DFT results

| Crystal | Space group | Case | Functional | Calculated smallest direct gap [eV] |
|---|---|---|---|---|
| SnSi5 | P21/m | +2% biaxial strain in the (001) plane | GW (G0W0 from PBE) | 0.790 |